Calculated properties

At the r²SCAN ΔSCF on r²SCAN+rVV10 geometries level, an I atom (bonded to Ti of the surface) of reacted SiH2I2 (split into H2ISi (on O and Ti) and I (on Ti)) on bare anatase-phase TiO2 (101) substrate (adsorbate coverage of 0.86 per nm²) (remark: not checked against measurements; other products may be lower) shows a core-level I 3d5/2 binding-energy shift (relative to I bonded to Si in gaseous SiH2I2) of -2.76 eV, an initial-state part of the I 3d5/2 shift (relative to I bonded to Si in gaseous SiH2I2) of -1.02 eV and a final-state (screening) part of the I 3d5/2 shift (relative to I bonded to Si in gaseous SiH2I2) of -1.74 eV.